Calculated properties

[transition-state theory on HSE06-D3(BJ)//r2SCAN+rVV10] amorphous SiO2 surface with an OH density of 4.1 nm⁻², reaction O-H* + Mo(NMe2)4 → O-Mo(NMe2)3* + HNMe2 (Mo(NMe2)4 = tetrakis(dimethylamido)molybdenum) at a full inhibitor layer of acetic acid (bound by AcOH + OH* → C2H3O2* + H2O; 3.4 per nm²), 1.45 nm² cell, gas at 10 Pa (remark: not checked against measurements; from a constrained structure, not a true saddle; one patch of a glass that a learned potential made; the slab has a lower form; with estimated vibrations): log10 of the net rate per site in s⁻¹, ignoring competing reactions (150 °C) = -13.4, log10 of the net rate per site in s⁻¹, ignoring competing reactions (250 °C) = -11.8, log10 of the net rate per site in s⁻¹, ignoring competing reactions (350 °C) = -10.6